Simulation summary

At the r2SCAN level, TiWN2 (space group P-6m2) shows a density of 10.89 g/cm³, a cohesive energy of 6.71 eV/atom and a states at Fermi level of 0.145 per eV per atom.